Computed values

amorphous SiO2 with 4.1 OH per nm², HfCl4 adsorbed on a full inhibitor layer of (dimethylamino)dimethyl(octyl)silane (bound by SiMe2(nOct)(NMe2) + H* → SiC10H23* + C2H7N; 2.8 per nm²), 1.45 nm² cell, gas at 10 Pa; transition-state theory on optB88-vdW//r2SCAN+rVV10 (remark: not checked against measurements; one patch of a glass that a learned potential made; the slab has a lower form; with estimated vibrations); log10 of the equilibrium fractional coverage by the intact molecule, ignoring reactions (250 °C): -5.5